compound & space group & system & method & remark & result & measured \\
\hline
Zr2NS & P-3m1 & - & r2SCAN+rVV10 & - & calculated band gap 0.00 eV & - \\
IrCr3O6F2 & Cmmm & - & HSE06 & - & band gap by HSE06 0.48 eV & - \\
TaLu3O4N2 & P2_1/c & - & HSE06 & - & calculated least direct gap 3.97 eV; density 10.54 g/cm³ & - \\
Fe4Li7S8 & Cm & - & r²SCAN & - & density 2.52 g/cm³; energy above competing phases 66 meV/atom; cohesive energy 3.83 eV/atom & - \\
GaRhNb6 & Pm-3 & - & GGA-PBE & - & formation energy -0.25 eV per atom & - \\
YMn8Al4 & I-4m2 & - & r²SCAN & - & largest atomic moment 3.51 μB; magnetisation 0.00 T; size of the spin polarisation at Fermi level 0.0 %; lead of parallel spins over the best other order -195 meV per magnetic atom & - \\
Ni5CoMgGe & Immm & - & r²SCAN & - & formation energy -0.08 eV per atom & - \\
SrZnC2O6 & I-42d & - & r²SCAN & - & net magnetic moment 0.00 μB per atom & - \\
IrPtF8 & P2_1 & - & GGA-PBE & - & net magnetic moment 0.00 μB per atom & - \\
Ag2Te & P2_12_12_1 & - & GGA-PBE & - & density 7.24 g/cm³; energy above competing phases -27 meV/atom; cohesive energy 2.55 eV/atom & Ag2Te (P21/c): density 8.32 g/cm³, cohesive energy 2.82 eV per atom (heats of formation) \\
LaNaAs2 & Cmcm & - & GGA-PBE & - & formation energy -0.79 eV per atom & - \\
Cs2IBr5 & R-3m & - & r2SCAN+rVV10 & - & density 4.43 g/cm³; energy above competing phases 2 meV/atom; cohesive energy 2.42 eV/atom & - \\
CrRbS2 & R-3m & - & r2SCAN+rVV10 & - & formation energy -1.24 eV per atom & - \\
Co2AsO4F & I4_1/amd & - & a study of an altermagnet's splitting in HSE06 (with r2SCAN+U+rVV10's k-mesh correction) & - & mean altermagnetic splitting in HSE06 0.067 eV & - \\
MnReCrV & P4/nmm & non-spin-polarized & r²SCAN & - & volume 12.4 Å³ per atom & - \\
TiVNi4Be2 & P4/mmm & - & r²SCAN & - & density 6.92 g/cm³; cohesive energy 4.82 eV/atom; states at Fermi level 0.44 per eV per atom & - \\
FeCrB2 & I4_1md & - & GGA-PBE & - & largest atomic moment 1.50 μB; magnetisation 0.67 T; size of the spin polarisation at Fermi level 23 %; lead of parallel spins over the best other order 15 meV per magnetic atom & - \\
FeRbCl4 & Cc & - & r2SCAN+U+rVV10 & - & density 2.54 g/cm³ & - \\
CoK2O3 & C2/m & - & r2SCAN+U & - & density 2.90 g/cm³; energy above competing phases 32 meV/atom & - \\
Rb3Mg2HgBi3 & Cmme & - & r2SCAN+rVV10 & - & shear modulus 9 GPa; Young's modulus 24 GPa & - \\
NiYbH6 & R-3m & - & r²SCAN & - & formation energy -0.24 eV per atom & - \\
FeO2H & P1 & - & r²SCAN & - & density 4.03 g/cm³; energy above competing phases 62 meV/atom; cohesive energy 4.55 eV/atom & FeO2H (goethite, Pnma): density 4.28 g/cm³ (specific gravity) \\
KN3 & P3_121 & - & HSE06 & - & net magnetic moment 0.00 μB per atom & - \\
Ni3Ba4C18 & P-3m1 & - & r2SCAN+rVV10 & the magnetic order is undecided & largest atomic moment 0.50 μB; magnetisation 0.03 T; size of the spin polarisation at Fermi level 11 % & - \\
CsNO2 & Amm2 & - & r2SCANh & - & formation energy -0.96 eV per atom & CsNO2 (Pm-3m): formation enthalpy -85 kcal/mol (298 K) \\
PtYSi2 & Immm & - & GGA-PBE & - & formation energy -0.99 eV per atom & - \\
U5O13 & Pbcm & - & r2SCAN+U & - & net magnetic moment 0.00 μB per atom & - \\
AgRb2AsSe4 & Fddd & - & GGA-PBE & - & volume 34.6 Å³ per atom & - \\
Dion–Jacobson Ta2LaRbO7 & - & - & r2SCAN+rVV10 & - & formation energy -3.25 eV per atom & - \\
NaMgBO3 & C2/c & - & r²SCAN & - & calculated least direct gap 4.60 eV & - \\
Fe4NiMgO8 & C2/m & - & r2SCAN+U & - & volume 10.5 Å³ per atom & - \\
Ca2BeF6 & C2 & - & HSE06 & - & calculated band gap 9.62 eV & - \\